Simulation summary

Crystal  Space group  System  Functional  Remark  Surface energy per unit area [J/m^2]
orthorhombic Rb2CuVS4  Fddd, #70  (010) surface plane, 16.6 Å thick film  DFT (r2SCAN)  -  0.30
tetragonal TiIr8  I4/mmm, #139  (110) surface plane, 17.2 Å thick film  DFT (PBEsol)  -  3.14
Y4Sc3  I4/mmm  (100) surface, 8.5 Å film  hybrid DFT (HSE06)  doubtful: it includes the strain energy of another functional's geometry  1.05
trigonal Pd2NiTe6  P-31m, #162  (10-10) surface plane, 17.9 Å thick film  DFT (PBEsol)  -  0.70
CuMoO4-III  P-1, #2  (010) surface plane, 14.5 Å thick film  hybrid DFT (HSE06)  not the ground state  0.63
SrAuSbSe3  P21/m  (010) surface, 6.0 Å film  rMS-RPBEl  doubtful: it includes the strain energy of another functional's geometry  0.32
orthorhombic CdHg2S3  Imm2, #44  (100) surface plane, 6.2 Å thick film  hybrid DFT (HSE06)  -  0.30
cubic RuRhAlSi  F-43m, #216  (110) surface plane, 6.2 Å thick film  vdW-DF3-opt1  doubtful: it includes the strain energy of another functional's geometry  1.91
orthorhombic SrPd2Sb  Pnma, #62  (100) surface plane, 11.6 Å thick film  hybrid DFT (HSE06)  doubtful: it includes the strain energy of another functional's geometry  0.97
tetragonal NaAlI4  I-4, #82  (100) surface plane, 10.7 Å thick film  hybrid DFT (HSE06)  -  0.02
orthorhombic Mg5MnPt6  Immm, #71  (001) surface plane, 18.7 Å thick film  PET-OMat-S (machine-learned potential)  -  1.33
tetragonal Ru2RhPt  P4mm, #99  (110) surface plane, 7.6 Å thick film  WC  doubtful: it includes the strain energy of another functional's geometry  3.05
Ba4SiGe  R-3m  (11-20) surface, 11.1 Å film  DFT (PBEsol)  -  0.48
monoclinic V9Ir  C2/m, #12  (010) surface plane, 4.2 Å thick film  DFT (PBEsol)  -  2.93
rhombohedral WSiC2  R3m, #160  (11-20) surface plane, 9.3 Å thick film  PET-OMat-S (machine-learned potential)  -  1.91
trigonal Ti2Co2NiSi4  P-3m1, #164  (11-20) surface plane, 7.6 Å thick film  HISS  doubtful: it includes the strain energy of another functional's geometry  2.05
monoclinic Pd4AuIn  C2/m, #12  (100) surface plane, 4.2 Å thick film  PET-MAD-S 1.6 (machine-learned potential)  -  1.63
hexagonal Pd3Cu  P63/mmc, #194  (0001) surface plane, 11.1 Å thick film  BEEF-vdW  -  1.27
K3In2Br5  I4/mmm  (110) surface, 13.0 Å film  PET-OMat-S (machine-learned potential)  -  0.07
cubic LuB12  Fm-3m, #225  (001) surface plane, 11.1 Å thick film  DFT (r2SCAN)  -  3.95
monoclinic NiSiO3  C2/c, #15  (001) surface plane, 9.7 Å thick film  DFT (r2SCAN)  doubtful: the cells may differ in a second way, such as a distortion that only some of them made, so their differences needn't come from the stated change  1.28
tetragonal BaPd2InGe  P4/nmm, #129  (100) surface plane, 6.7 Å thick film  r2SCAN+D3(BJ)-ATM  -  0.90
tetragonal Ta5Mo4Pt  P4/mmm, #123  (110) surface plane, 4.6 Å thick film  DFT (PBEsol)  -  2.76
orthorhombic Y2Ni2Ga  Immm, #71  (010) surface plane, 10.6 Å thick film  PET-OMat-S (machine-learned potential)  -  1.30